DFT results

Experimentally, Li3N (P6/mmm) has a band gap of 2.2 eV (300 K). With hybrid DFT (HSE06), we obtain for Li₃N (lithium nitride) [Pm3̄m] a theoretical band gap of 1.75 eV. With DD-r²SCANH, we obtain for MgCdSe₂ [P4̄m2] a theoretical band gap of 2.83 eV. Calculations on Hf₂PtNiSi₄ [Pm] (-0.75% equibiaxial strain in (001)) with DFT (PBEsol) yield a theoretical band gap of 0.00 eV. Calculations on Rb2Ag2HfTe4 [C2/m] (+2% biaxial strain in the (001) plane, other dimensions held) with DFT (PBEsol) yield a theoretical band gap of 0.00 eV. Calculations on LiSn₂Cl₅ [P1] (+2% equibiaxial strain in (001)) with r²SCAN-L yield a theoretical band gap of 2.65 eV. With B3LYP, we obtain for Cd₂SiO₄ (cadmium orthosilicate) [I4/mmm] a theoretical band gap of 2.50 eV. With DD-r²SCANH, we obtain for Rb₂AlGaS₄ [C2] (remark: doubtful: the cell may not be fully relaxed) a theoretical band gap of 5.36 eV. Calculations on Mg₂Zn₂Se₃Te [C2] with hybrid DFT (HSE06) yield a theoretical band gap of 2.79 eV. Experiment gives unstrained CdTe (zinc blende, F-43m) a band gap of 1.5 eV. Calculations on cubic cadmium telluride (strained +1.5% in shear between [001] and [110]) with DFT (LDA) yield a theoretical band gap of 0.60 eV. With vdW-DF3-opt2, we obtain for LaTaO4 [Cmc21] (+3% uniaxial strain along [100], other dimensions held) a theoretical band gap of 3.18 eV. Calculations on C12H12N2Te2 [P-1] with optB88-vdW (remark: doubtful: the cell may not be fully relaxed) yield a theoretical band gap of 1.32 eV. Calculations on Hf₂MoWO₁₀ [Pm] (-0.5% equibiaxial strain in (001)) with HSE06@PBE yield a theoretical band gap of 2.62 eV. Calculations on MoCr5AlGa [Pmm2] (+1.2% biaxial strain in the (001) plane) with DFT (PBEsol) yield a theoretical band gap of 0.00 eV. With hybrid DFT (HSE06), we obtain for LiAg₂TaSe₄ [I4̄] (-3% strain applied along the [100] axis) a theoretical band gap of 2.00 eV. With SCAN0, we obtain for Cu₄ZnHgGe₂S₂Se₆ [Cm] (+1.5% equibiaxial strain in (001)) a theoretical band gap of 1.51 eV. Calculations on C₄Br₂F₆Te [C2/c] (at a pressure of 3 GPa) with CAM-B3LYP+SOC yield a theoretical band gap of 6.12 eV.